compound, case, functional, remark, integrated s spin density within the atom's PAW sphere [electrons], p-projected spin density integrated over the atomic PAW sphere [electrons], d contribution to the atomic spin moment inside the PAW sphere [electrons]
amorphous InGaZnO4 of low density (4.75 g/cm³), "Zn atom (neighbours O at 1.86, 1.88 and 1.91 Å; nearest metal Ga at 3.06 Å; 4.64 Å from the defect) at an O vacancy holding two H (charge +1; as H2; the missing O was bonded to 1 Ga and 2 Zn; nearest metals Ga at 1.8 Å, Zn at 2.6 Å, Zn at 2.8 Å, In at 3.1 Å and Ga at 3.7 Å)", LAK on r2SCAN geometries, a learned potential made the glass; the structure isn't a minimum in HSE06; this form is never the stable one in HSE06, 0.004, 0.003, 0.001